HISS run on interstitial Hf near the monoclinic HfO2(001)/amorphous SiO2 interface, 1.1 Å from interface 2 in a-SiO2, bonded to 5 O for q = +4 and to 6 O for q = -2 (remark: one site in one model; includes a wider rearrangement of the stack; the defect moves or rebonds away from this site; not converged with the cell's size; the same calculation in HSE06 missed its lab check) finished: transition level above valence band of monoclinic HfO2 (+4/+2) = 3.79 eV